First-principles data

molybdenum (space group Im$\bar{3}$m), substitutional-interstitial Ru-N pair (Ru on the Mo site), cell with 108 lattice sites, defect–defect distance 2.17 Å, 4 bridging host atoms, N 5-fold coordinated to Mo; r2SCAN meta-GGA (remark: not checked against measurements; the interaction reaches far, so further shells and periodic images may matter); binding energy (positive if they attract): -0.105 eV
elemental ruthenium (space group P6$_{3}$/mmc), H-N interstitial pair, separated by 3.51 Å, 1 host atom adjacent to both, 6 Ru around H, 6 Ru around N, 96-site supercell; RPBE on rescaled r²SCAN geometries (remark: not checked against measurements); binding energy (positive if they attract): -0.043 eV
NiSi (space group Pnma), As-H pair (As on Si's site and interstitial H), MnP type structure, 96-site supercell, 3.77 Å apart, sharing 1 host neighbour, H beside 3 Ni and 2 Si; RPBE on rescaled r²SCAN geometries (remark: not checked against measurements); binding energy (positive if they attract): -0.003 eV